crystal, space group, case, theory, remark, result
TaSiAs, "P4/nmm, No. 129", -, r2SCAN, -, net magnetic moment 0.00 μB/atom
ScSbTe3, Pnma, -, "an independent-particle absorption spectrum (r²SCAN, shifted to HSE06's gap)", -, calculated height of the onset of absorption above the band gap 0.18 eV; birefringence at 589 nm 0.936; refractive index at 589 nm 4.94
mazorite (tribasic barium phosphate), -, -, r²SCAN+rVV10, -, largest acousto-optic figure of merit for longitudinal sound 1.23 10⁻¹⁵ s³/kg; largest Brillouin figure n⁷p²/ρv 44.1 10⁻⁹ m² s/kg; change of the mean refractive index with pressure 4.60 10⁻³ per GPa; largest stress-optic coefficient 2.23 per TPa
Sr2AlSi3, "Imm2, No. 44", -, linear response in r²SCAN, -, electron-phonon coupling λ 0.50
Ca2Rh3Ge, "R-3m, No. 166", -, r2SCAN, -, "spin polarisation of the current, negative for the minority spin 0.00 %; lowest plasma frequency of any direction 3.75 eV; highest plasma frequency of any direction 5.00 eV; resistivity times mean free path 15.0 10⁻¹⁶ Ω m²; resistivity times mean free path, along the best axis 11.6 10⁻¹⁶ Ω m²; resistivity times mean free path, along the worst axis 17.7 10⁻¹⁶ Ω m²"
brownmillerite Sr2ScGaO5, -, -, r2SCAN, -, formation energy -3.08 eV/atom
neptunium monoantimonide, "P4/mmm, No. 123", -, "r²SCAN, for the best-conducting or the mean polarisation", above a zero of ε1 at 2.47 eV that is too damped to count, energy of the lowest plasmon for the best-conducting or the mean polarisation 14.41 eV
MgSc2Te4, "Fd-3m, No. 227", -, "AMSET without the carriers' screening of phonons (r²SCAN's bands fitted to HSE06's, with spin-orbit coupling)", -, share of polar phonons in the pure crystal's scattering of holes at 300 K 94 %; ratio of the best axis's peak power factor with holes at 300 K by AMSET to the worst axis's at that doping 1.0; peak power factor with holes at 300 K by AMSET along the best axis 6.5 μW/(cm K²); conductivity with 10¹⁹ holes per cm³ at 300 K by AMSET 86 S/cm; mobility with 10¹⁹ holes per cm³ at 300 K by AMSET 54 cm²/(V s)
AuAlTe2, "I-42d, No. 122", -, HSE06, -, "least vertical distance from the electrons' band to the next, near its edge, in HSE06, up to 5 eV 1.07 eV"
Ga2SiS, "I-42d, No. 122", -, r²SCAN+rVV10, -, "lowest optical vibration at Γ 84 cm⁻¹; highest vibration at Γ, with the longitudinal shift 421 cm⁻¹; largest principal static permittivity 14.6"
MgPb2Bi2(010), "Cmc2_1, No. 36", -, r²SCAN+rVV10, -, surface energy 0.36 J/m2
CuTi2O2(PO4)2, P21/c, -, r²SCAN+U, the magnetic order is undecided, largest atomic moment 0.73 μB; magnetisation 0.00 T; lead of parallel spins over the best other order 0.0 meV per magnetic atom
PbSn(BO3)2, R-3, -, HSE06, -, lattice thermal conductivity in its best direction at 300 K by the Boltzmann equation in HSE06 4.88 W/(m K)
Sc5AsSe5(010), "C2/m, No. 12", -, r²SCAN+rVV10, -, work function 3.60 eV
VMo2O6(110), "P4_2/mnm, No. 136", -, r2SCAN, -, work function 5.14 eV
ordered ZnSe0.5S0.5, "P-4m2, No. 115", -, r2SCAN, -, volume 21.1 Å³/atom
La2MgMnO6, "R-3, No. 148", -, r2SCAN, -, net magnetic moment 0.00 μB/atom
Ba2LaTaO6, "C2/m, No. 12", -, r2SCAN, -, shear modulus 45 GPa; Young's modulus 122 GPa
Zn2SnS4, I-4, carriers: holes, "PBEsol, with the gap widened to HSE06's", -, electronic permittivity with the gap widened to HSE06's 5.5; static permittivity with the gap widened to HSE06's 8.9
Sc2Zr2O7, "Fd-3m, No. 227", -, "r²SCAN with the gap of HSE06, with independent particles", -, film's extinction coefficient k at 365 nm 0.00; film's refractive index n at 365 nm 2.31
Ca4SiN4, "P2_1/c, No. 14", -, HSE06, -, calculated band gap 2.46 eV
RbTbTe2, "R-3m, No. 166", -, r2SCAN, 4f moments left out, net magnetic moment 0.00 μB/atom
Mn7F16, "C2/m, No. 12", -, r²SCAN+U, -, density 3.73 g/cm³; energy above competing phases 15 meV/atom
rhombohedral Y2Fe17, -, -, PBEsol, -, mean spin polarisation of a current that phonons alone scatter 72 %; largest spin polarisation along any direction of a current that phonons alone scatter 76 %; size of the mean spin polarisation of a current that phonons alone scatter 72 %; phonon-limited resistivity at 300 K along the best direction 146.64 μΩ cm